{"formula": "NbMo", "sg": "#74", "xc": "PBEsol", "V/N [Å³/atom]": 16.3}